First-principles data

rev-vdW-DF2 gives CrGeTe3 (R-3, no. 148) an enthalpy of formation of -0.12 eV atom⁻¹.
hybrid DFT (HSE06) predicts that h-YInO3 has an enthalpy of formation of -2.67 eV atom⁻¹.
DFT (r2SCAN) predicts that MgGa2GeN4 (Pmn2_1, no. 31) has an enthalpy of formation of -0.69 eV atom⁻¹.
DFT (r2SCAN) predicts that YPd2Cu2Ag (Imm2, no. 44) has an enthalpy of formation of -0.49 eV atom⁻¹.
r2SCAN+rVV10 predicts that V3S4 (C2/m, no. 12) has an enthalpy of formation of -1.32 eV atom⁻¹.
DFT-PBEsol gives Ti2SiC (P63/mmc) an enthalpy of formation of -0.88 eV atom⁻¹.
DFT (r2SCAN) gives CsWBr6 (I-4m2, no. 119) an enthalpy of formation of -0.98 eV atom⁻¹.
r2SCAN+rVV10 predicts that Ga2Se5 (C2/m) has an enthalpy of formation of -0.46 eV atom⁻¹.
r2SCAN+U+rVV10 gives Ca2Ni3O8 (C2/m) an enthalpy of formation of -1.58 eV atom⁻¹.
DFT (r2SCAN) predicts that ThNi2Al3 (P6/mmm) has an enthalpy of formation of -0.67 eV atom⁻¹.
r2SCAN+rVV10 predicts that Ac4AsTe3 (Cmmm, no. 65) has an enthalpy of formation of -1.81 eV atom⁻¹.
DFT (r2SCAN) predicts that Mo3Ru (Pm-3n, no. 223) has an enthalpy of formation of 0.06 eV atom⁻¹.
r2SCAN+rVV10 gives A15 Mo an enthalpy of formation of 0.11 eV atom⁻¹.
r2SCANh predicts that Ca3SnTe4 (R-3m, no. 166) has an enthalpy of formation of -1.52 eV atom⁻¹.
DFT (r2SCAN) gives NaCa4B3N6 (Im-3m, no. 229) an enthalpy of formation of -1.28 eV atom⁻¹.
DFT (r2SCAN) predicts that ScFeB2 (Pnma) (no spin) has an enthalpy of formation of -0.56 eV atom⁻¹.